First-principles data

## PbMn2Br6 in C2/m, No. 12, 2D sheet, number of layers: 2
HSE06+D3(BJ) results
ionization potential (IP): 7.29 eV

## Li2HfCl6 in R-3, No. 148, 2D sheet, 1 ML
LDA results
ionization potential (IP): 8.53 eV

## K2PtCl6-type K2TiCl6, (111) surface plane, 5.6 Å slab
r2SCAN+rVV10 results
ionization potential (IP): 7.16 eV

## InGaAs2 in Pmc21, No. 26, (010) surface plane, 14.4 Å slab
r2SCAN results
ionization potential (IP): 4.96 eV